First-principles data

crystal, system, functional, remark, reaction enthalpy at 298 K [eV]
reaction Co(iPr-dad)2(g) + 2 SiH3CH3(g) → CoSi2(s) + 8/3 CH3CCH(g) + 2 CH3CN(g) + 2 C2H4(g) + 2 HCN(g) + 26/3 H2(g), "iPr-dad: 1,4-diisopropyl-1,4-diazabutadiene", ωB97M-V with measured sublimation enthalpies and rev-vdW-DF2's formation energy of the solid, this method missed its lab check, 10.50